| Compound | Case | Method | Remark | Result |
|---|---|---|---|---|
| amorphous oxide with a metal composition of In:Ga:Zn = 5:1:3 | Zn atom (bonded to 5 O; 3.13 Å from the defect) at interstitial H (charge -1; as H on metal; nearest metals Zn at 1.7 Å, In at 1.9 Å, In at 2.9 Å, Zn at 3.1 Å and In at 3.5 Å) | r2SCAN | such values missed their lab check; a learned potential made the glass; usually not the lowest form at this charge; includes a lasting rearrangement of the glass | nuclear quadrupole coupling constant C_Q of ⁶⁷Zn 25.2 MHz; quadrupolar asymmetry parameter ηQ 0.23 |
| am-InGaZnO4 | Zn atom (bonded to 4 O; to 5 O without the defect; 2.42 Å from the defect) at an O vacancy holding one H (charge -1; as H on metal; the missing O was bonded to 1 In, 1 Ga and 2 Zn; nearest metals Ga at 1.7 Å, Zn at 2.0 Å, Zn at 2.4 Å, In at 3.1 Å and Ga at 3.2 Å) | r2SCAN | such values missed their lab check; a learned potential made the glass; it may ionize in a larger cell; metals trap two of the electrons, and in HSE06 such forms are almost never as stable as charge +1 | nuclear quadrupole coupling constant C_Q of ⁶⁷Zn 29.6 MHz; quadrupolar asymmetry parameter ηQ 0.53 |
| amorphous Ga-Zn oxide (Ga:Zn = 1:5) | Zn atom (bonded to 3 O; 3.69 Å from the defect) at an O vacancy holding one H (charge -1; as H on metal; the missing O was bonded to 4 Zn; nearest metals Zn at 1.7 Å, Zn at 2.1 Å, Zn at 2.2 Å, Zn at 2.7 Å and Ga at 3.1 Å) | HSE06 on r²SCAN geometries | such values missed their lab check; a learned potential made the glass; it may ionize in a larger cell; metals trap two of the electrons, and in HSE06 such forms are almost never as stable as charge +1 | nuclear quadrupole coupling constant C_Q of ⁶⁷Zn 48.0 MHz |
| amorphous In-Zn oxide (In:Zn = 1:1) | Zn atom (neighbours O at 1.90, 1.93, 1.94 and 2.05 Å; nearest metal Zn at 2.81 Å; 3.14 Å from the defect) at interstitial H (charge +1; as a hydroxyl; nearest metals Zn at 2.3 Å, Zn at 2.5 Å, In at 2.7 Å, Zn at 2.7 Å and In at 2.9 Å) | LAK on r²SCAN geometries | such values missed their lab check; a learned potential made the glass; includes a lasting rearrangement of the glass | nuclear quadrupole coupling constant C_Q of ⁶⁷Zn 27.3 MHz; quadrupolar asymmetry parameter ηQ 0.58 |
| amorphous In-Zn oxide (In:Zn = 1:5) | Zn atom (bonded to 4 O; 3.50 Å from the defect) at an O vacancy holding one H (charge +1; as H on metal; the missing O was bonded to 1 In and 3 Zn; nearest metals Zn at 1.9 Å, Zn at 2.0 Å, In at 2.4 Å, Zn at 2.8 Å and Zn at 3.1 Å) | LAK on r²SCAN geometries | such values missed their lab check; a learned potential made the glass | nuclear quadrupole coupling constant C_Q of ⁶⁷Zn 14.2 MHz |
| amorphous oxide with a metal composition of In:Ga:Zn = 1:1:4 | Zn atom (neighbours O at 1.96, 1.97 and 2.08 Å; H at 1.65 Å; nearest metal Zn at 2.87 Å; 1.65 Å from the defect) at interstitial H (charge -1; as H on metal; nearest metals Zn at 1.7 Å, In at 2.0 Å, Zn at 2.4 Å, Zn at 3.1 Å and Ga at 3.3 Å) | LAK on r²SCAN geometries | such values missed their lab check; a learned potential made the glass; usually not the lowest form at this charge; the sign means little, as η is near 1 | nuclear quadrupole coupling constant C_Q of ⁶⁷Zn 22.3 MHz; quadrupolar asymmetry parameter ηQ 0.90 |
| amorphous In-Ga-Zn oxide (In:Ga:Zn = 5:1:6) | Zn atom (bonded to 4 O at 1.94 to 2.00 Å), defect-free, quenched sample 1 | LAK on r²SCAN geometries | such values missed their lab check; a learned potential made the glass; the sign means little, as η is near 1 | nuclear quadrupole coupling constant C_Q of ⁶⁷Zn -17.7 MHz |
| a-InZnO (In:Zn = 1:3) | Zn atom (bonded to 4 O at 1.88 to 2.02 Å), pristine structure from quench run 1 | HSE06 on r²SCAN geometries | such values missed their lab check; a learned potential made the glass | nuclear quadrupole coupling constant C_Q of ⁶⁷Zn -16.1 MHz |
| amorphous oxide with a metal composition of In:Ga:Zn = 1:3:6 | Zn atom (bonded to 4 O; 3.90 Å from the defect) at an O vacancy (charge +2; the missing O was bonded to 1 Ga and 3 Zn; nearest metals Ga at 2.1 Å, Zn at 2.4 Å, Zn at 2.4 Å, Zn at 2.6 Å and Zn at 2.9 Å) | LAK on r²SCAN geometries | such values missed their lab check; a learned potential made the glass; includes a lasting rearrangement of the glass | nuclear quadrupole coupling constant C_Q of ⁶⁷Zn -32.7 MHz |
| amorphous oxide with a metal composition of In:Ga:Zn = 3:1:2 | Zn atom (neighbours O at 2.00, 2.01 and 2.02 Å; H at 1.66 Å; nearest metal Ga at 3.06 Å; 1.66 Å from the defect) at an O vacancy holding one H (charge +1; as H on metal; the missing O was bonded to 3 In and 1 Zn; nearest metals Zn at 1.8 Å, In at 2.1 Å, In at 2.5 Å, In at 2.6 Å and Zn at 3.6 Å) | HSE06 on r²SCAN geometries | such values missed their lab check; a learned potential made the glass | nuclear quadrupole coupling constant C_Q of ⁶⁷Zn -7.4 MHz; quadrupolar asymmetry parameter ηQ 0.55 |
| amorphous In-Ga-Zn oxide (In:Ga:Zn = 1:2:1) | Zn atom (bonded to 4 O; to 5 O without the defect; 2.38 Å from the defect) at an O vacancy holding one H (charge +1; as H on metal; the missing O was bonded to 1 In, 2 Ga and 1 Zn; nearest metals Ga at 1.8 Å, Ga at 2.1 Å, In at 2.2 Å, Zn at 2.4 Å and Zn at 3.6 Å) | LAK on r²SCAN geometries | such values missed their lab check; a learned potential made the glass | nuclear quadrupole coupling constant C_Q of ⁶⁷Zn 25.6 MHz |
| amorphous oxide with a metal composition of In:Ga:Zn = 2:2:1 | Zn atom (bonded to 4 O; 2.93 Å from the defect) at interstitial H (charge +1; as a hydroxyl; nearest metals Ga at 2.3 Å, Zn at 2.5 Å, Zn at 2.9 Å, In at 3.0 Å and In at 3.1 Å) | r2SCAN | such values missed their lab check; a learned potential made the glass; the sign means little, as η is near 1 | nuclear quadrupole coupling constant C_Q of ⁶⁷Zn 13.8 MHz; quadrupolar asymmetry parameter ηQ 0.96 |